cubic Y2O3 [Ia-3], Ca on Y's site next to Si on Y's site, in its lowest form at each charge by DD-r2SCAN (remark: not checked against measurements) → defect relaxation volume for q = 0 -10.4 Å^3, minimum dE_f/dε over defect orientations for biaxial tensile strain in the (001) plane, charge state 0 42 meV/%, maximum dE_f/dε over defect orientations for biaxial tensile strain in the (001) plane, charge state 0 138 meV/%, strain derivative of the defect formation energy for uniaxial stress along [110] (tensile strain positive), charge state 0, minimum over defect orientations 1 meV/%, dE_f/dε for uniaxial stress ∥ [110] (ε > 0 in tension, q = 0, max. over orientations) 58 meV/%
HfZrO₄ [Pc], Ta-Al pair (Ta_Hf–Al_Hf), an ordered alloy, in its lowest form at each charge by DFT-HSE06 (remark: not checked against measurements) → relaxation volume of the defect with charge +1, electron chemical potential at the VBM -5.8 Å^3, relaxation volume at charge +1, Fermi level at the bottom of the conduction band -4.1 Å^3
hexagonal GaN, Ir replacing Ga, in its lowest form at each charge by DFT-HSE06 (remark: not checked against measurements) → defect relaxation volume for q = 0 4.6 Å^3, slope of the defect formation energy versus biaxial strain in the (001) plane (tensile positive) for charge state 0 -155 meV/%, strain derivative of the defect formation energy for uniaxial stress along [100] (tensile strain positive), charge state 0, minimum over defect orientations -66 meV/%, dE_f/dε for uniaxial stress ∥ [100] (ε > 0 in tension, q = 0, max. over orientations) -46 meV/%
wurtzite AlN, Ti-Hf pair (Ti_Al–Hf_Al), in its lowest form at each charge by DFT-r2SCAN (remark: the spin is unsure; not checked against measurements) → relaxation volume of the defect with charge -1, electron chemical potential at the VBM 15.9 Å^3, relaxation volume at charge -1, Fermi level at the bottom of the conduction band 9.2 Å^3, ∂E^f/∂ε_biax, (001) plane, tensile ε > 0, q = -1, E_F = VBM -433 meV/%, lowest slope of formation energy vs. tensile strain among defect orientations, uniaxial stress along [100], charge -1, Fermi level at the valence band maximum -180 meV/%, upper limit over orientations of the formation energy vs. tensile strain slope, uniaxial stress along [100], charge -1, Fermi energy at the valence band edge -113 meV/%
zinc-blende ZnS, Ge in an interstitial position, in the lowest form on its migration path by DFT-PBEsol (remark: a rival form or path lies close; not checked against measurements) → defect relaxation volume for q = 0 29.9 Å^3
C [Fd-3m], Mg-Mg pair (Mg_C–Mg_C), in its lowest form at each charge by DFT-HSE06 → relaxation volume of the defect with charge -2, electron chemical potential at the VBM 17.7 Å^3, relaxation volume at charge -2, Fermi level at the bottom of the conduction band 16.0 Å^3, ∂E^f/∂ε_biax, (001) plane, tensile ε > 0, q = -2, E_F = VBM -917 meV/%, lowest slope of formation energy vs. tensile strain among defect orientations, uniaxial stress along [110], charge -2, Fermi level at the valence band maximum -597 meV/%, upper limit over orientations of the formation energy vs. tensile strain slope, uniaxial stress along [110], charge -2, Fermi energy at the valence band edge -311 meV/%
α-Al2O3 [R-3c], Cl on O's site next to F on O's site, in its lowest form at each charge by DD-r2SCAN (remark: not checked against measurements) → relaxation volume of the defect with charge -2, electron chemical potential at the VBM 27.4 Å^3, relaxation volume at charge -2, Fermi level at the bottom of the conduction band 11.3 Å^3, ∂E^f/∂ε_biax, (001) plane, tensile ε > 0, q = -2, E_F = VBM -1057 meV/%, lowest slope of formation energy vs. tensile strain among defect orientations, uniaxial stress along [100], charge -2, Fermi level at the valence band maximum -493 meV/%, upper limit over orientations of the formation energy vs. tensile strain slope, uniaxial stress along [100], charge -2, Fermi energy at the valence band edge -228 meV/%
HfSiO₄ [I4₁/amd], N-La pair (N_O–La_Hf), in its lowest form at each charge by DFT-HSE06 (remark: the pair may not be bound; not checked against measurements) → relaxation volume of the defect with charge -1, electron chemical potential at the VBM 20.2 Å^3, relaxation volume at charge -1, Fermi level at the bottom of the conduction band 16.2 Å^3
4H-SiC, Mg-Be pair (Mg_Si–Be_Si), in its lowest form at each charge by HSEsol (remark: the spin is unsure; not checked against measurements) → relaxation volume of the defect with charge -2, electron chemical potential at the VBM 5.2 Å^3, relaxation volume at charge -2, Fermi level at the bottom of the conduction band 4.5 Å^3, ∂E^f/∂ε_biax, (001) plane, tensile ε > 0, q = -2, E_F = VBM 4 meV/%, lowest slope of formation energy vs. tensile strain among defect orientations, uniaxial stress along [100], charge -2, Fermi level at the valence band maximum -78 meV/%, upper limit over orientations of the formation energy vs. tensile strain slope, uniaxial stress along [100], charge -2, Fermi energy at the valence band edge 139 meV/%
HfO₂ [Pca2₁], Ti-Al pair (Ti_Hf–Al_Hf), in its lowest form at each charge by DFT-HSE06 (remark: the pair may not be bound; not checked against measurements) → relaxation volume of the defect with charge -2, electron chemical potential at the VBM -0.1 Å^3, relaxation volume at charge -2, Fermi level at the bottom of the conduction band -2.9 Å^3
wurtzite ZnO [P6₃mc], Os replacing Zn, in its lowest form at each charge by DD-r2SCAN (remark: not checked against measurements) → relaxation volume of the defect with charge +2, electron chemical potential at the VBM 10.8 Å^3, relaxation volume at charge +2, Fermi level at the bottom of the conduction band 15.8 Å^3, ∂E^f/∂ε_biax, (001) plane, tensile ε > 0, q = +2, E_F = VBM -183 meV/%, dE_f/dε (uniaxial stress ∥ [100], tensile ε > 0, q = +2, E_F = E_VBM) -50 meV/%
zinc-blende GaAs, Si-Si pair (Si_Ga–Si_As), in its lowest form at each charge by DFT-r2SCAN → defect relaxation volume for q = 0 -4.8 Å^3, slope of the defect formation energy versus biaxial strain in the (001) plane (tensile positive) for charge state 0 25 meV/%, strain derivative of the defect formation energy for uniaxial stress along [110] (tensile strain positive), charge state 0, minimum over defect orientations 11 meV/%, dE_f/dε for uniaxial stress ∥ [110] (ε > 0 in tension, q = 0, max. over orientations) 13 meV/%
zinc-blende InP [F-43m], Sn on In's site next to interstitial H, in its lowest form at each charge by DD-r2SCAN → defect relaxation volume for q = 0 9.1 Å^3, slope of the defect formation energy versus biaxial strain in the (001) plane (tensile positive) for charge state 0 -37 meV/%, strain derivative of the defect formation energy for uniaxial stress along [110] (tensile strain positive), charge state 0, minimum over defect orientations -39 meV/%, dE_f/dε for uniaxial stress ∥ [110] (ε > 0 in tension, q = 0, max. over orientations) 3 meV/%
beta-Ga₂O₃, H-Hf pair (Hᵢ–Hf_Ga), in its lowest form at each charge by DFT-HSE06 (remark: the pair may not be bound; not checked against measurements) → relaxation volume of the defect with charge +2, electron chemical potential at the VBM 11.1 Å^3, relaxation volume at charge +2, Fermi level at the bottom of the conduction band 26.0 Å^3, ∂E^f/∂ε_biax, (001) plane, tensile ε > 0, q = +2, E_F = VBM -173 meV/%, dE_f/dε (uniaxial stress ∥ [100], tensile ε > 0, q = +2, E_F = E_VBM) -34 meV/%
anatase TiO₂, Ru in an interstitial position, in the lowest form on its migration path by DFT-HSE06 (remark: a rival form or path lies close; not checked against measurements) → relaxation volume of the defect with charge +4, electron chemical potential at the VBM 17.6 Å^3, relaxation volume at charge +4, Fermi level at the bottom of the conduction band 16.8 Å^3
rhombohedral LaAlO₃, vanadium replacing Al, in its lowest form at each charge by DD-r2SCAN (remark: rough, as the host's stress is far from linear; not checked against measurements) → defect relaxation volume for q = 0 6.6 Å^3
CuAu-type InGaAs₂, Fe replacing Ga, an ordered alloy, in its lowest form at each charge by DFT-r2SCAN (remark: not checked against measurements) → defect relaxation volume for q = 0 -1.8 Å^3, slope of the defect formation energy versus biaxial strain in the (001) plane (tensile positive) for charge state 0 -1 meV/%, ∂E_f/∂ε under uniaxial stress along [100] (tetragonal cell, tensile ε positive), q = 0 0 meV/%
diamond cubic Si [Fd-3m], Sb-vacancy complex (V_Si–Sb_Si), in its lowest form at each charge by DD-r2SCAN (remark: the spin is unsure) → relaxation volume of the defect with charge +1, electron chemical potential at the VBM -4.8 Å^3, relaxation volume at charge +1, Fermi level at the bottom of the conduction band -7.5 Å^3, minimum dE_f/dε over defect orientations for biaxial tensile strain in the (001) plane, q = +1, E_F at the VBM -36 meV/%, largest (most positive) strain derivative of the formation energy among defect orientations, (001) biaxial tension, charge state +1, Fermi level at the valence band maximum 184 meV/%, lowest slope of formation energy vs. tensile strain among defect orientations, uniaxial stress along [110], charge +1, Fermi level at the valence band maximum -45 meV/%, upper limit over orientations of the formation energy vs. tensile strain slope, uniaxial stress along [110], charge +1, Fermi energy at the valence band edge 134 meV/%
cubic BAs, Mn replacing B, in its lowest form at each charge by DFT-r2SCAN (remark: not checked against measurements) → defect relaxation volume for q = 0 16.2 Å^3, minimum dE_f/dε over defect orientations for biaxial tensile strain in the (001) plane, charge state 0 -307 meV/%, maximum dE_f/dε over defect orientations for biaxial tensile strain in the (001) plane, charge state 0 -175 meV/%, strain derivative of the defect formation energy for uniaxial stress along [110] (tensile strain positive), charge state 0, minimum over defect orientations -151 meV/%, dE_f/dε for uniaxial stress ∥ [110] (ε > 0 in tension, q = 0, max. over orientations) -86 meV/%
ZrSi₂ [Cmcm], F diffusing interstitially, at the highest saddle for diffusion within the (010) plane, F next to 2 Si and 1 Zr by DFT-r2SCAN (remark: rough, from a coarse k-mesh) → relaxation volume 13.0 Å^3
Au [Fm-3m], F in an interstitial position, most stable site, F next to 4 Au by DFT-r2SCAN (remark: rough, from a coarse k-mesh) → relaxation volume 18.4 Å^3
alpha-quartz GeO₂ [P3₁21], Zn in an interstitial position, in the lowest form on its migration path by DFT-r2SCAN (remark: a rival form or path lies close; not checked against measurements) → relaxation volume of the defect with charge +2, electron chemical potential at the VBM 7.6 Å^3, relaxation volume at charge +2, Fermi level at the bottom of the conduction band 20.9 Å^3
zinc-blende ZnTe, N replacing Te, in its lowest form at each charge by DFT-HSE06 (remark: not checked against measurements) → relaxation volume of the defect with charge -1, electron chemical potential at the VBM -50.0 Å^3, relaxation volume at charge -1, Fermi level at the bottom of the conduction band -67.5 Å^3, ∂E^f/∂ε_biax, (001) plane, tensile ε > 0, q = -1, E_F = VBM 138 meV/%, dE_f/dε (uniaxial stress ∥ [110], tensile ε > 0, q = -1, E_F = E_VBM) 68 meV/%
cubic GaP, Cl in an interstitial position, in the lowest form on its migration path by DFT-r2SCAN (remark: a rival form or path lies close; not checked against measurements) → relaxation volume of the defect with charge -1, electron chemical potential at the VBM 25.9 Å^3, relaxation volume at charge -1, Fermi level at the bottom of the conduction band 29.0 Å^3